First-principles data

[r2SCAN+rVV10//rev-vdW-DF2] Mo(C6H6)(CO)3* → Mo(C6H6)(CO)2* + CO* on Mo(110) precovered with 11.4 H atoms/nm², slab area 1.75 × 10⁻¹⁴ cm² per cell (remark: the same calculation in rev-vdW-DF2 missed its lab check on clean surfaces' barriers; the barrier may be too high, as the path starts above the reactants' lowest state; only an estimate, as no saddle converged): activation barrier relative to the adsorbed reactant = 0.89 eV, Ea,app (from the gas-phase reactant) = -4.20 eV, change in transition-state energy from the clean surface, with both energies relative to the gas = 1.18 eV
[optB88-vdW//rev-vdW-DF2] Ni(PF3)4* → Ni(PF3)3* + PF3* over NiSi(111) terminated by Ni and Si, H precoverage 2.6 nm⁻², slab area 1.54 × 10⁻¹⁴ cm² per cell (remark: the same calculation in rev-vdW-DF2 missed its lab check on clean surfaces' barriers): activation barrier relative to the adsorbed reactant = 1.13 eV, Ea,app (from the gas-phase reactant) = 0.40 eV
[r2SCAN+rVV10//rev-vdW-DF2] reaction Ru(cymene)(chd)* → Ru(cymene)* + chd* on Ru(10-15), chd: 1,3-cyclohexadiene, cymene: p-cymene (remark: the same calculation in rev-vdW-DF2 missed its lab check; an adsorbate's ring lies on the surface, and has nearly left its metal): activation barrier relative to the adsorbed reactant = 0.54 eV
[r2SCAN+rVV10//rev-vdW-DF2] reaction (EtCp)* → CH3CH2CCHCHCHCH* on Co/Si-terminated CoSi2(110) (remark: the same calculation in rev-vdW-DF2 missed its lab check): activation barrier relative to the adsorbed reactant = 0.57 eV
[r2SCAN+rVV10//rev-vdW-DF2] reaction Si2Cl6* → 2 SiCl3* on Si-terminated NbSi2(10-12) precovered with 13.7 Si per nm², slab area 1.53 × 10⁻¹⁴ cm² per cell (remark: the same calculation in rev-vdW-DF2 missed its lab check on clean surfaces' barriers; the layer has a lower arrangement that the search missed; DFT didn't follow the whole path): activation barrier relative to the adsorbed reactant = 0.81 eV, Ea,app (from the gas-phase reactant) = 0.21 eV
[rev-vdW-DF2] HCHO* dissociation to HCO* + H* at the (100) surface of rhodium (remark: this method missed its lab check): activation barrier relative to the adsorbed reactant = 0.10 eV, Ea,app (from the gas-phase reactant) = -1.41 eV
[r2SCAN+rVV10//rev-vdW-DF2] AlH(CH3)2* → AlH(CH3)* + CH3* step on Al-terminated RuAl(100) already holding 11.2 CO* per nm², slab area 1.07 × 10⁻¹⁴ cm² per cell (remark: the same calculation in rev-vdW-DF2 missed its lab check on clean surfaces' barriers; an adsorbed state may be short-lived; the layer rearranges into a higher form than its reference, and a lower one may exist; the barrier may be too low, as DFT didn't follow the whole path): activation barrier relative to the adsorbed reactant = 1.63 eV
[optB88-vdW//rev-vdW-DF2] adsorbed (CH3)3CNH2 → adsorbed CH3C(CH2)(CH3)NH2 + adsorbed H on Ir(111) bearing 2.5 Me-amd ligands per nm², 1.61 nm² cell, Me-amd: N,N'-dimethylacetamidinate (remark: the same calculation in rev-vdW-DF2 missed its lab check on clean surfaces' barriers): activation barrier relative to the adsorbed reactant = 0.91 eV